DFT results

Ba3Al5 (P63/mmc) / PBEsol+D3(BJ) / density of electronic states g(E) within roughly 0.4 eV on either side of the Fermi level: 0.504 states/eV per atom
Ba2CaUO6 (P21/c), (010) surface, 12.2 Å film / r²SCAN / E$_{vac}$ − E$_{VBM}$: 4.88 eV
intermetallic SrZrCu$_{10}$ (Pmmm), Zn$_\text{Cu}$ center (site 2 of 5), on 1 of 20 sublattice sites / HSE06 / density of electronic states g(E) within roughly 0.4 eV on either side of the Fermi level: 0.406 states/eV per atom
Ba3Mg2Al7 (R-3m) / AM05 / density of electronic states g(E) within roughly 0.4 eV on either side of the Fermi level: 0.469 states/eV per atom